Calculated properties

amorphous In-Ga oxide (In:Ga = 1:5), Ga atom (bonded to 4 O; to 5 O without the defect; 2.38 Å from the defect) at an O vacancy (charge 0; the missing O was bonded to 1 In and 3 Ga; nearest metals Ga at 1.3 Å, In at 2.2 Å, Ga at 2.4 Å, Ga at 3.0 Å and In at 3.5 Å)
functional: HSE06 on r²SCAN geometries
remark: such values missed their lab check; a learned potential made the glass
C_Q(⁷¹Ga): 20.7 MHz

alpha-aluminium oxide in R-3c, no. 167, Mg_Al, charge state -1, free-carrier scattering neglected, defect concentration 1 × 10²⁰ cm⁻³, directionally averaged
functional: r²SCAN + T-matrix and Boltzmann transport
remark: this method missed its lab check on dopants that give free carriers; the defect's scattering is probably a little low
lattice contribution to thermal conductivity at 300 K including boundary scattering with Lb = 20 nm: 12.8 W/m-K
lattice contribution to thermal conductivity at 300 K including boundary scattering with Lb = 100 nm: 21.6 W/m-K
lattice contribution to thermal conductivity at 300 K including boundary scattering with Lb = 1000 nm: 32.2 W/m-K

O-vacancy defect in an a-In-Ga-O film composition of In:Ga = 2:1 (atomic), EF at the CBM, referenced to ½O2
functional: hybrid DFT (HSE06)
remark: a learned potential made the glass; not checked against measurements
σ of the defect formation energy E^f over all sampled sites for q = +2: 0.66 eV

dissociative ionization of gas-phase ReO2Cl3 by electron impact to give ReO2Cl2⁺ + Cl + 2e⁻
functional: PBE0-D3(BJ)//ωB97X-D3(BJ)
remark: not checked against measurements
thermochemical threshold Eth(0 K): 10.81 eV

the aqueous reaction HF + Ti(OH)3(OHf(OH)3) → HfF(OH)3 + Ti(OH)4, undissociated molecules at 1 mol/L in pure water, no explicit solvent
functional: LC-ωPBE-D3(BJ)/SMD//B3LYP-D4
remark: checked against only a few measurements; the continuum hydrates HF too weakly
Gibbs free energy of reaction at 25 °C: -43.0 kJ/mol

α-cristobalite SiO2(101) with 4.9 single silanols per nm², In atom (in C2H6InO3; bonded to 2 C, and to O of the surface) of the adsorbed product of the step O-InMe2* + O3 → O-InMe(CH2-OOOH)* (earlier: InMe3 binds at O-H and loses Me as CH4), coverage 0.61 per nm²
functional: PBEsol ΔSCF on r²SCAN+rVV10 geometries
remark: not checked against measurements; the product may have lower forms
ΔCEBE(In 3d5/2) relative to In bonded to 3 C in gas-phase InMe3: 0.19 eV

a-Si3N4 surface bearing 4.3 NH2 groups and 4.3 NH groups per nm², reaction RuO4 → RuO4* (in which the surface's Si-N bond parts) at a full inhibitor layer of butylamine (bound by BuNH2 → C4H11N*; 1.7 per nm²), cell footprint 1.16 nm²
functional: optB88-vdW//r²SCAN+rVV10
remark: not checked against measurements; from a constrained structure, not a true saddle; its edge-sharing tetrahedra may be unusually reactive; one patch of a glass that a learned potential made; the adsorbed precursor is ionized, so this holds only at about one per cell; the slab has a lower form
ΔE‡ (from the adsorbed state): 4.32 eV

the gas-phase dissociative electron attachment e⁻ + PbF3 → PbF2⁻ + F
functional: CCSD(T)//ωB97X-D3(BJ)
remark: not checked against measurements
thermochemical threshold Eth(0 K): 0.08 eV

amorphous multicomponent oxide with In, Ga and Zn cations in a mole ratio of 1:2:1, O atom (bonded to 2 In and 1 Ga; 2.86 Å from the defect) at an O vacancy holding two H (charge +2; as one H on metal and a hydroxyl; the missing O was bonded to 2 In, 1 Ga and 1 Zn; nearest metals Zn at 2.0 Å, Ga at 2.1 Å, In at 2.5 Å, In at 2.9 Å and Ga at 3.2 Å)
functional: DFT (r2SCAN)
remark: such values missed their lab check; a learned potential made the glass
¹⁷O QCC (C_Q): 4.73 MHz
quadrupolar asymmetry parameter ηQ: 0.39

ionizing collision of an electron with a free TiFCl2 molecule producing TiFCl + Cl⁺ + 2e
functional: ωB97M-V//ωB97X-D3(BJ)
remark: not checked against measurements
thermochemical threshold Eth(0 K): 17.60 eV

unsupported (110) nanosheet comprising 6 cationic layers of t-Hf0.5Zr0.5O2 (P42/nmc), orientation given for a 3.6 Å × 3.6 Å × 5.2 Å cell, alternating hafnium and zirconium planes, biaxial strain ε = -1.5%, bare surfaces
functional: one-shot HSE06 on r²SCAN+rVV10 orbitals and geometries
remark: not checked against measurements; it may have no barrier to the lower form; only metastable; the k-mesh can miss a band edge
electron affinity measured from the bulk EC to the mean of the two surface vacuum levels: 3.02 eV

reaction Ru(CH2CHCHCH2)(PhEt)(g) + 12 (CH3)2NNH2(g) → Ru(s) + 12 CH3NCH2(g) + 12 HCN(g) + 20 H2(g), PhEt: ethylbenzene
functional: RPBE//rev-vdW-DF2
remark: this method missed its lab check, putting depositions too far uphill
reaction energy (electronic): 16.66 eV
Gibbs reaction energy at 200 °C, all gases at 1 bar each: -10.74 eV
Gibbs reaction energy at 300 °C, all gases at 1 bar each: -15.23 eV
Gibbs reaction energy at 400 °C, all gases at 1 bar each: -19.79 eV